First-principles data

reaction MoCp(CO)* → Mo(CO)* + (Cp)* on Mo(321) by harmonic transition-state theory on optB88-vdW//rev-vdW-DF2 (remark: the same calculation in rev-vdW-DF2 missed its lab check on barriers; the barrier may be far too high, as the path may not begin at the reactant's lowest pose; DFT didn't follow the whole path) -> log10 of the forward rate constant in s⁻¹ (200 °C) 3.7, log10 of the forward rate constant in s⁻¹ (300 °C) 5.3, log10 of the forward rate constant in s⁻¹ (400 °C) 6.5, log10 of the backward rate constant in s⁻¹ (300 °C, per site at unit coverages) 6.3
CF₃C(O)₂CHC(CF₃)O* fragmentation step giving CHC(CF₃)O* + CF₃C(O)O* on an Rh(111) slab by harmonic transition-state theory on optB88-vdW//rev-vdW-DF2 (remark: the same calculation in rev-vdW-DF2 missed its lab check on barriers) -> log10 of the forward rate constant in s⁻¹ (200 °C) 10.0, log10 of the forward rate constant in s⁻¹ (300 °C) 10.6, log10 of the forward rate constant in s⁻¹ (400 °C) 11.1, log10 of the backward rate constant in s⁻¹ (300 °C, per site at unit coverages) 1.1
reaction CCHCHCHC* + O* → CCHCHCC* + OH* on the Ru(10-15) surface by harmonic transition-state theory on RPBE//rev-vdW-DF2 -> log10 of the forward rate constant in s⁻¹ (200 °C, per site at unit coverages) -5.0, log10 of the forward rate constant in s⁻¹ (300 °C, per site at unit coverages) -1.8, log10 of the forward rate constant in s⁻¹ (400 °C, per site at unit coverages) 0.5, log10 of the backward rate constant in s⁻¹ (300 °C, per site at unit coverages) 2.2
reaction Ir(CH₂CHCH₂)₂* + O* → Ir(CH₂CHCH₂)(CH₂CCH₂)* + OH* on the Ir(211) surface by harmonic transition-state theory on optB88-vdW//rev-vdW-DF2 (remark: the same calculation in rev-vdW-DF2 missed its lab check on barriers) -> log10 of the forward rate constant in s⁻¹ (200 °C, per site at unit coverages) -5.2, log10 of the forward rate constant in s⁻¹ (300 °C, per site at unit coverages) -2.2, log10 of the forward rate constant in s⁻¹ (400 °C, per site at unit coverages) -0.1, log10 of the backward rate constant in s⁻¹ (300 °C, per site at unit coverages) -2.6
splitting of SiICH₃* into CH₃* and SiI* on the tetragonal WSi₂(112) surface with silicon as the outermost layer by harmonic transition-state theory on optB88-vdW//rev-vdW-DF2 (remark: the same calculation in rev-vdW-DF2 missed its lab check on barriers; the surface itself rearranges; a much lower path may exist) -> log10 of the forward rate constant in s⁻¹ (200 °C) -1.5, log10 of the forward rate constant in s⁻¹ (300 °C) 1.0, log10 of the forward rate constant in s⁻¹ (400 °C) 2.7, log10 of the backward rate constant in s⁻¹ (300 °C, per site at unit coverages) -0.7